First-principles data

WCrGe2Si2 (Amm2) / LDA / volume: 13.2 Å³ per atom
Na2ThF6 (P-62m) / PBEsol (remark: doubtful) / mean electron mass: 7.37 electron masses
ZrNF (zirconium nitride fluoride) (F-43m) / PBEsol (remark: doubtful) / static permittivity: 35.1
AuIn (P4/mmm) / MACE-MPA-0 (machine-learned potential) (remark: without LO-TO splitting) / top optical phonon: 83 cm⁻¹
TiGeSi (C2/c), under biaxial strain of +1.6% in the (001) plane, other dimensions fixed / PET-MAD-S 1.6 (machine-learned potential) / energy relative to the unstrained cell: 5.494 meV/atom / mean in-plane stress, positive in tension: 3.534 GPa
YSeH (P-6m2), (0001)-plane biaxial strain: +0.5% / LDA / mean electron mass: 0.26 electron masses
ThSbTe (P4/nmm), +1% biaxial strain in the (100) plane / r2SCAN / energy relative to the unstrained cell: 2.095 meV/atom / mean in-plane stress, positive in tension: 1.051 GPa
In4TeSe2S (P3m1) / PBE+D3(BJ) / lattice constant a: 4.072 Å / lattice constant c: 16.64 Å / density: 5.398 g/cm³ / mean distance to the nearest neighbour: 2.680 Å / shortest distance from S to its first shell of neighbours: 2.587 Å / longest distance from S to its first shell of neighbours: 2.587 Å
WMoO6 (Imma), uniaxially strained by +1.2% along [001] / PBE (remark: doubtful: the gap is so narrow that the bands may be crossed or inverted) / computed band gap: 0.14 eV
PbHg5S2Se4 (Cm), in the unit cell of PbCd5S2Se4 / PBEsol / computed band gap: 0.00 eV
In6P5As (Cm) / WC / computed band gap: 0.20 eV
V2NbMoO8 (Cmmm) / PBE / density of states within about 0.4 eV of the Fermi level: 0.456 states/eV per atom / spin polarisation near the Fermi level: 54.68 % / largest spin moment on one atom: 1.500 μB